{"formula": "monolayer of SnSe isostructural with SnS", "case": "in a form with no polar shift, on its own relaxed lattice", "xc": "r²SCAN", "remark": "not checked against measurements", "E_tot w.r.t. the polar form [meV per 4-atom cell]": 49.07}